Crystal; Space group; Case; Functional; Remark; Result
BaTeSe2; C2/c; neutral antisite tellurium on the selenium sublattice (TeSe), 32-atom cell, from the pure elements; PET-MAD-S 1.6 (machine-learned potential); -; E_form 0.41 eV
TaNb2W3Al2; C2; -; SCAN; doubtful: it includes the strain energy of another functional's geometry; mixing enthalpy with respect to R32 Ta3W3Al2 and R32 Nb3W3Al2 0.151 meV per atom
CoCuP; P4/nmm; -; vdW-DF2; -; density of electronic states g(E) within roughly 0.4 eV on either side of the Fermi level 0.558 states/eV per atom
Na2CoSe2; Ibam; -; DFT (LDA); not the ground state; "density of electronic states g(E) within roughly 0.4 eV on either side of the Fermi level 0.640 states/eV per atom; degree of spin polarisation around EF -56.40 %; largest atomic spin magnetic moment 2.111 Bohr magnetons"
Sc2Mn2CSi2; I4/mmm; (100) surface, 9.4 Å film; r²SCAN+rVV10; doubtful: it includes the strain energy of another functional's geometry; E_surf 1.86 J m-2
CaRuO3; -; (001) film, about 8 Å thick, with S for the outermost O; DFT-r2SCAN; -; calculated bandgap 0.00 eV
In3GaAsSb3; Cm; -; N12; -; atomic volume 31.6 A^3/atom
ScIn2Al3N6; Cm; neutral antisite aluminum on the indium sublattice (AlIn) (site 2 of 2), 36-atom cell; DFT-HSE06; -; "calculated maximum bandgap in the neighbourhood of the Fermi energy 3.078 eV; calculated energy gap between occupied and unoccupied states 3.078 eV"